Calculated properties

Formula; System; Method; Remark; Nuclear quadrupole coupling constant C_Q of ¹⁷O [MHz]
InGaZnO4 (amorphous, quench rate = 3 K/ps); "O atom (bonded to 2 In and 1 Ga; 3.97 Å from the defect) at interstitial H (charge +1; as a hydroxyl; nearest metals Zn at 2.4 Å, In at 2.7 Å, Zn at 2.9 Å, Ga at 3.0 Å and Zn at 3.0 Å)"; HSE06 on r2SCAN geometries; "such values missed their lab check; a learned potential made the glass; includes a lasting rearrangement of the glass"; 5.59